Simulation summary

Compound & Space group & Method & Result \\
\hline
C₂₆H₃₆N₄O₆ & P1̄ & r2SCAN+rVV10 & minimum H–N interatomic distance 1.02 Å; minimum H–O interatomic distance 1.03 Å; minimum C–H interatomic distance 1.08 Å; minimum C–O interatomic distance 1.22 Å; minimum C–N interatomic distance 1.33 Å; nearest-neighbour C–C distance 1.39 Å \\
SrMnF4 & I4/mcm & r2SCAN+U & theoretical lowest direct bandgap 4.00 eV \\
RbKSnS₃ & P1̄ & r2SCAN+rVV10 & valence-band separation Ev1 − Ev2 0.02 eV \\
BaAu2ZnIn & I-4m2 & r²SCAN & formation energy from the elements -0.58 eV/atom \\
Sc6PdSb2 & P-62m & r²SCAN & G-modulus 43.5 GPa; Young's modulus (Y) 110 GPa; Poisson's ratio (μ) 0.27; crystal density 5.06 g/cm^3; hydrostatic bulk modulus 78.2 GPa; Ranganathan–Ostoja-Starzewski anisotropy index 0.26 \\
CaCoRhB2 & I-4m2 & r²SCAN & colour parameter L* 70; CIE a* 2; colour coordinate b* 10; C*ab 10 \\
Pt₂RhSb & Cmmm & r²SCAN & cell volume per atom 16.4 A^3/atom \\
Ca₂MnNi₃Ge₄ & P4̄m2 & r²SCAN & mean atoms-in-molecules (AIM) basin volume for Ca 13.1 Å³; mean atoms-in-molecules (AIM) basin volume for Mn 14.0 Å³; mean atoms-in-molecules (AIM) basin volume for Ni 15.7 Å³; mean atoms-in-molecules (AIM) basin volume for Ge 19.9 Å³ \\
Y₅Ir₂O₁₂ & C2/m & r²SCAN & effective mass of holes in the b direction 2.7 m₀; hole effective mass mh* at 6° from [100] 13 m₀; hole effective mass at 6 degrees from the direction perpendicular to the ab plane 17 m₀ \\
V₃Ni₁₂Al & P4/mmm & r²SCAN & density of electronic states at εF 0.75 per eV per atom \\
cesium thiocyanate (CsSCN) & Pnma & r2SCAN+rVV10 & unsigned quadrupole coupling constant (QCC) of S 35.6 MHz; highest S NQR frequency 17.8 MHz \\
MgPtO₃ & Cmcm & r²SCAN & minimum Pt–O interatomic distance 2.00 Å; minimum Mg–O interatomic distance 2.03 Å \\
LaY2Cu2Al7 & R-3m & r²SCAN & imaginary part of the interband dielectric function at 0.5 eV 40; imaginary part of the interband dielectric function at 0.75 eV 23; imaginary part of the interband dielectric function at 1 eV 28; imaginary part of the interband dielectric function at 1.25 eV 31; imaginary part of the interband dielectric function at 1.5 eV 34; imaginary part of the interband dielectric function at 2 eV 29 \\
Sc₃AsS & Pnma & r²SCAN & density of electronic states at εF 0.62 per eV per atom \\
NiPt₆Ge & Fmmm & r²SCAN & mean atoms-in-molecules (AIM) basin volume for Ni 9.7 Å³; mean atoms-in-molecules (AIM) basin volume for Pt 16.2 Å³; mean atoms-in-molecules (AIM) basin volume for Ge 11.0 Å³ \\
Mg4ZnIn7 & P-3m1 & r²SCAN & bare intraband plasma frequency ħω_p 7.20 eV; lowest of the three principal unscreened plasma energies 5.10 eV; lowest plasmon frequency 11.32 eV; Q_LSP (−ε′/ε″) at 633 nm 1.5; solar absorptance at zero transmittance 15 %; luminous transmittance T_lum for a 10 nm thin film 13 % \\
La4Pd12Ag & Im-3m & r²SCAN & theoretical VBM–CBM gap 0.00 eV \\
BaPaZnP₃ & P2₁/m & HSE & theoretical lowest direct bandgap 1.35 eV; theoretical Eg (with SOC) 1.29 eV; theoretical lowest direct energy gap with spin–orbit effects 1.34 eV \\
NaSrPO4 & Pnma & r²SCAN & avg. Bader charge (Na) 0.91 e; avg. Bader charge (Sr) 1.67 e; avg. Bader charge (P) 3.86 e; avg. Bader charge (O) -1.61 e \\
Rb2PtC2 & P-3m1 & r²SCAN & Pugh's ratio B/G 2.28; compressional wave velocity 3.60 km/s; shear wave velocity 1.89 km/s; mean sound velocity vm 2.12 km/s; Debye temperature θD 212 K; amorphous limit of the lattice thermal conductivity 0.46 W/mK \\
Ba₃AgTe₂O₉ & P3̄m1 & r²SCAN & imaginary part of the interband dielectric function at 3 eV 2.6; imaginary part of the interband dielectric function at 5 eV 1.5 \\
RbNbS6 & Cc & r2SCAN+rVV10 & formation energy from the elements -0.84 eV/atom \\
LuNbO4 & C2/m & r²SCAN & unsigned quadrupole coupling constant (QCC) of Nb 25.6 MHz; highest Nb NQR frequency 4.26 MHz \\
YRh2In & Fm-3m & r²SCAN & real part ε1 of the complex permittivity for 633 nm light 2.3; imaginary part of the dielectric function at 633 nm 11 \\
Sc₃HfGa₄ & Pmma & r²SCAN & density of electronic states at εF 0.50 per eV per atom \\
Ag3In2Sn2 & C2/m & r²SCAN & number of electrons in occupied 4d states per Ag atom 9.8; occupied Ag 4d band centre relative to EF -5.38 eV; number of electrons in occupied 5s states per In atom 1.3; occupied In 5s band centre relative to EF -5.57 eV; number of electrons in occupied 5p states per In atom 2.1; occupied In 5p band centre relative to EF -3.66 eV \\
Sr₆As₂PI₃ & C2/m & r2SCAN+rVV10 & valence-band separation Ev1 − Ev2 0.00 eV \\
TiTaNb₆ & Amm2 & r²SCAN & C44 35.5 GPa; C55 52.6 GPa; C66 17.6 GPa \\
Y2RhGa3 & Cm & r²SCAN & width of the photon-energy range with hyperbolic dispersion 0.00 eV; mean imaginary part of the interband dielectric function from 800 to 2500 nm 34 \\
Na₄Ga₂S₅ & P2₁/c & r²SCAN & mn* at 13° to the bc-plane normal 0.30 m₀; electron effective mass along the b axis 0.34 m₀; conduction-band effective mass at 13° from the c axis 0.35 m₀ \\
Sc₂WRu₅B₂ & P4/mbm & r²SCAN & imaginary part of the interband dielectric function at 3 eV 26; imaginary part of the interband dielectric function at 5 eV 14 \\
Ba₈IrAgAu₂ & P2/m & r²SCAN & formation energy from the elements -0.40 eV/atom \\